r²SCAN+rVV10 with HSE06 band edges predicts that CsS(011) [Immm] covered by BN(0001) [P63/mmc] has a valence offset (film less substrate) of -3.23 eV and a conduction offset (film less substrate) of -0.413 eV.